Calculated properties

crystal  space group  theory  volume [Å³/atom]
orthorhombic CSi<sub>7</sub>  Amm2, orthorhombic  PET-OMat-S (machine-learned potential)  17.6
Cr1 O6 Te1  No. 6  r2SCAN+rVV10  13.7